DFT results

rhombohedral BiInS₂ (R3̄m, rhombohedral), neutral sulfur-site vacancy (V_S) by DFT (r2SCAN) → change of the net moment by a vacancy 0.00 μB
tetragonal TaNi₂Ru (P4/mmm, tetragonal) by DFT (r2SCAN) → volume 12.9 Å³/atom
Rh2In3 (P-3m1) by DFT (r2SCAN) → volume 19.2 Å³/atom
orthorhombic Zr₄PS₅ (F222, orthorhombic) by DFT (r2SCAN) → magnetic moment 0.00 μB/atom
tetragonal Zn₃P₂S₈(111) surface (P4̄n2, tetragonal) by DFT (r2SCAN) → ionization potential 6.09 eV
Zr5Si4 (P41212), (201) surface by DFT (r2SCAN) → surface energy 1.99 J/m2
walstromite (BaCa₂Si₃O₉) by hybrid DFT (HSE06) → computed least direct gap 6.50 eV, density 3.68 g/cm³, energy above competing phases 4 meV/atom [lab value: density = 3.67 g/cm³ (walstromite, given as specific gravity)]
orthorhombic CdSiN₂ (Pna2₁, orthorhombic) by a fit to the RPA's screening (on r²SCAN's bands) → inverse range of the screening 1.43 Å⁻¹
TbPt2Sn (P63/mmc) by DFT (r2SCAN) (remark: 4f levels left out) → computed band gap 0.00 eV
perovskite calcium zirconium sulfide by hybrid DFT (HSE06) → volume 22.2 Å³/atom
orthorhombic ZrIrZn (Cmcm, orthorhombic) by DFT-PBEsol → volume 16.7 Å³/atom
triclinic LiSr₇W₁₆O₄₈ (P1, triclinic) by r²SCAN+U → largest atomic moment 0.46 μB, magnetisation 0.17 T, lead of parallel spins over the best other order 4 meV per magnetic atom
orthorhombic FeCo₂B (Pnma, orthorhombic), isolated Ge solute atom by DFT (r2SCAN) → heat of solution of Ge 0.97 eV, heat of solution of Ge at saturation 1.34 eV, change of volume by one atom of Ge 1.8 Å³
triclinic Cd₃Ta(H₂PO₃)₈·4H₂O (P1, triclinic) by r²SCAN+rVV10 (remark: the magnetic order is undecided) → largest atomic moment 1.25 μB, magnetisation 0.05 T, lead of parallel spins over the best other order 0.0 meV per magnetic atom
orthorhombic NiIr₂ (Immm, orthorhombic) by BEEF-vdW → formation energy -0.01 eV/atom
trigonal MgGa₂H₈ (P3̄m1, trigonal) by r²SCAN+rVV10 → formation energy -0.01 eV/atom
olivine-type LiCdAsO₄ by r²SCAN+rVV10 → magnetic moment 0.00 μB/atom
monoclinic Ti₂SnO₆ (C2/m, monoclinic) by hybrid DFT (HSE06) → magnetic moment 0.00 μB/atom
ilmenite-type calcium stannate by r²SCAN+rVV10 → elongation of the equilibrium shape 1, flatness of the equilibrium shape 1.26, share of the equilibrium shape on its main form of face 33 %, mean surface energy of the equilibrium shape 1.32 J/m², formation energy of a 5 nm particle -2.416 eV per atom, sphericity of the equilibrium shape 0.94
tetragonal SrSbS₂F (P4/nmm, tetragonal) by HSE06+D3 → computed least direct gap 0.38 eV, computed band gap with spin-orbit coupling 0.28 eV, density 4.65 g/cm³, energy above competing phases 38 meV/atom
tetragonal CdSnSb₂(110) surface (I4̄2d, tetragonal) by r²SCAN+rVV10 → ionization potential 4.80 eV
triclinic Tl₃GeTe₃ (P1̄, triclinic) by hybrid DFT (HSE06) → computed least direct gap 1.05 eV
Pd2Au7 (P-31m), (0001) surface by DFT (r2SCAN) → adsorption energy of OH by r2SCAN 1.29 eV, adsorption energy of OOH by r2SCAN 4.61 eV, adsorption energy of OH less that of OOH by r2SCAN -3.328 eV
monoclinic Ti₄TaMo (C2/m, monoclinic) by DFT (r2SCAN) → density 7.69 g/cm³, energy above competing phases 46 meV/atom, cohesive energy 5.41 eV/atom, states at Fermi level 1.19 per eV per atom
triclinic Ag₈Cd₄Si₄Te₇Se₈S (P1, triclinic) by DFT (r2SCAN) → electronic permittivity by r2SCAN 8.07
trigonal ordered CdTe₀.₈Se₀.₂(101̄0) surface (P3m1, trigonal) by r²SCAN+rVV10 → surface energy 0.33 J/m2
monoclinic Mg₁₆Hf₇ZrO₃₂ (C2/m, monoclinic) by DFT (r2SCAN) → computed band gap 4.43 eV
monoclinic Pd₇Se₂(104̄) surface (P2₁/c, monoclinic) by the study of adsorption in HSE06 (starting from r²SCAN's structures) → adsorption energy of O by HSE06 2.17 eV
trigonal Bi₄As₂S₃ (P3̄m1, trigonal) by r²SCAN, over all directions → electron effective mass 0.14 m_e
face-centered cubic aluminum by DFT (r2SCAN) → density 2.82 g/cm³, cohesive energy 3.59 eV/atom, states at Fermi level 0.372 per eV per atom [lab value: density = 2.71 g/cm³ (fcc, 293 K), cohesive energy = 3.39 eV per atom (fcc)]
hexagonal ScTaN₂ (P6₃/mmc, hexagonal) by DFT (r2SCAN) → elongation of the equilibrium shape 1.2, flatness of the equilibrium shape 1, share of the equilibrium shape on its main form of face 37 %, mean surface energy of the equilibrium shape 2.567 J/m², formation energy of a 5 nm particle -1.650 eV per atom, sphericity of the equilibrium shape 0.95
C-type lutetium pyrosilicate by DFT (r2SCAN) → binding energy of a hydrogen-like donor 129.6 meV, orbital radius of a hydrogen-like donor 6.7 Å, static permittivity that screens a point charge 8.5